Calculated properties

Ge$_2$CN$_4$ (Aea2), on the lattice of Si2CN4 by PBEsol (remark: doubtful) → mean bond length between the Ge site and its 4 nearest neighbours 1.831 Å
Hf$_2$GeSiO$_8$ (I$\bar{4}$m2) by PBEsol (remark: doubtful) → mean bond length between the Ge site and its 4 nearest neighbours 1.739 Å
GeSi$_5$ (C2/m) by LDA → mean bond length between the Ge site and its 4 nearest neighbours 2.385 Å
ZnAl2GeN4 (Pm) by PBEsol → mean bond length between the Ge site and its 4 nearest neighbours 1.879 Å
GeSiO$_4$ (P2$_1$), on the lattice of SnSiO4 by PBEsol (remark: doubtful) → mean bond length between the Ge site and its 4 nearest neighbours 1.738 Å
GeSi$_7$ (Pm) by PBE → mean bond length between the Ge site and its 4 nearest neighbours 2.410 Å